amorphous InGaZnO4 (a-InGaZnO4), Ga atom (with a share of the trapped electrons; neighbours O at 1.86, 1.88 and 1.97 Å; nearest metal Zn at 2.32 Å; 2.62 Å from the defect) at an O vacancy holding one H (charge -1; as H on metal; the missing O was bonded to 1 Ga and 2 Zn; nearest metals Zn at 1.9 Å, Ga at 2.0 Å, Zn at 2.1 Å, Ga at 2.6 Å and Zn at 2.9 Å)
functional: HSE06 on r2SCAN geometries
remark: such values missed their lab check; a learned potential made the glass; metals trap two of the electrons, and in HSE06 such forms are almost never as stable as charge +1; includes a lasting rearrangement of the glass
⁷¹Ga quadrupole coupling C_Q (eQV_zz/h): -26.0 MHz
electric field gradient asymmetry parameter: 0.83